Calculated properties

A Si–Ta defect pair (Si_Hf–Ta_Hf) in monoclinic HfO2 (charge 0, C1 symmetry, local vibrational mode: the 2nd highest of 2, mainly a stretch of O-Si) was studied in RPBE at r²SCAN's lattice (remark: its lab check passed, but had no case like this; may lie within the host's longitudinal optical band), where its harm. freq. equals 794 cm^-1. A surface O atom (bonded to O and 2 Ti; 1.8 Å below the adsorbate-free surface's top heavy atom; one of 2 alike) beside reacted XeF2 (split into Xe (with no bond to the surface) and 2 × F (on Ti)) on bare anatase-phase TiO2 (101) substrate (adsorbate coverage of 0.86 per nm²) was studied in HSE06 ΔSCF on r²SCAN+rVV10 geometries (remark: its lab check passed, but had no case like this; other products may be lower; less sure, as electrons probably drifted into a level that the hole pulls down), where its O 1s core ionization energy (relative to the vacuum level of the surface with no adsorbate, calibrated using one experimental peak) equals 538.12 eV and its O 1s relative binding energy (substrate line set to zero) equals 2.48 eV. Within ωB97M-V/SMD//B3LYP-D4, the oxidation of the Si–Ge bond in the SiGe cluster model SiH(GeH3)2-GeH3 by H2SO5 in aqueous solution (3 extra explicit H2O, preassociated etchant at 1 mol/L, concerted oxidation) (remark: this method missed its lab check) is found to have a ΔG of the reactant complex vs. separated reactants (25 °C) of 31.9 kJ mol⁻¹, a Gibbs energy barrier ΔG‡ from separated reactants, new Si-O and Ge-O bonds, cleaved Si-Ge and O-O bonds and 2 H transfers, 25 °C of 142.8 kJ mol⁻¹ and a free energy of the product complex with respect to the isolated reactants at 25 °C of -396.2 kJ mol⁻¹. Within r2SCAN, an O atom (bonded to 3 In and 1 Zn; 3.58 Å from the defect) at interstitial H (charge -1; as a hydroxyl; nearest metals In at 2.4 Å, In at 2.7 Å, In at 2.7 Å, In at 2.8 Å and Zn at 2.8 Å) in amorphous InZnO_x (In/Zn = 2/1) (remark: such values missed their lab check; a learned potential made the glass; the structure isn't a minimum in HSE06; it may ionize in a larger cell; metals trap two of the electrons, and in HSE06 such forms are almost never as stable as charge +1) is found to have a ¹⁷O quadrupole coupling constant (C_Q) of -2.85 MHz and an asymmetry ηQ of the quadrupole coupling tensor of 0.11.